Calculated properties

* BiLiSe2 in R-3m, No. 166: DFT (PBEsol) density 6.630 g/cm³, mean distance to the nearest neighbour 2.829 Å, lattice constant a 4.080 Å, lattice constant c 19.49 Å, mean distance from the Li site to its 6 nearest neighbours 2.796 Å